With PBEsol, we obtain for the (001) surface of Ni3Al (Pmmn) (4.3 Å film) a surface energy of 2.18 J m-2.
With r²SCAN, we obtain for the (100) facet of Mn4CuO8 (C2/m) (7.6 Å thin film) (remark: doubtful: it includes the strain energy of another functional's geometry) a surface energy of 0.94 J m-2.
Calculations on the (11-20) facet of Ta2W3Mo4 (P-3m1) (4.5 Å thin film) with HSE06 (remark: doubtful: it includes the strain energy of another functional's geometry) yield a surface energy of 3.28 J m-2.
With r²SCAN, we obtain for the (11-20) facet of Fe7Co (P-6m2) (3.6 Å thin film) (remark: doubtful: the cells may differ in a second way, such as a distortion that only some of them made, so their differences needn't come from the stated change) a surface energy of 0.63 J m-2.
With r²SCAN+SOC, we obtain for the (110) facet of ordered Ba0.5Sr0.25Ca0.25 (F-43m) (6.6 Å thin film) a surface energy of 0.36 J m-2.
Calculations on the (11-20) facet of Ag3Cu (R-3m) (7.0 Å thin film) with MS-B86bl (remark: doubtful: it includes the strain energy of another functional's geometry) yield a surface energy of 0.98 J m-2.
With r²SCAN, we obtain for the (110) facet of CaMgAu2 (P4/mmm) (7.2 Å thin film) a surface energy of 0.74 J m-2.
With HSE06, we obtain for the (10-10) facet of Hf3Zr3GaBi2 (P-62m) (19.7 Å thin film) (remark: doubtful: it includes the strain energy of another functional's geometry) a surface energy of 1.56 J m-2.